Calculated properties

formula  symmetry  case  theory  remark  result
MgNi2O4  I41/a  (101) surface, ending in half a plane of Ni over Mg  r2SCAN  -  local magnetic moment of the topmost Ni atoms 1.44 μB
CdDy2S4  Fd-3m  (111) surface plane, outermost layer a half-occupied layer of Dy, subsurface Cd, from the bulk band edges  HSE06  4f levels left out  ionization potential (IP) 5.3 eV
Zn2TeSe  R3m  Te on Zn's site, site 3a at 0 0 0  HSE06  -  (-/2-) defect level above the top of the valence band 1.16 eV; (-/2-) defect level below the bottom of the conduction band 0.39 eV
alpha-AgF2  -  (100) surface plane, outermost layer a half-occupied layer of F, subsurface a half-occupied layer of Ag, F, a half-occupied layer of F and Ag  r2SCAN  -  azimuthally averaged tensile surface stress -1.0 N/m